DFT results

* T-phase (P42/nmc) ZrO2 (112) film with 8 layers of metal ions and vacuum on both sides, hkl in the 3.6 × 3.6 × 5.2 Å cell setting, 3 NH3/37 Å² adsorbed on each face: one-shot HSE06 on r2SCAN+rVV10 orbitals and geometries (remark: this method missed its lab check; it may have no barrier to the lower form; some molecules are loosely bound and turn easily; sensitive to the arrangement of H; only metastable; the k-mesh can miss a band edge) depth of the bulk valence band maximum below the average of the two surface vacuum levels 6.23 eV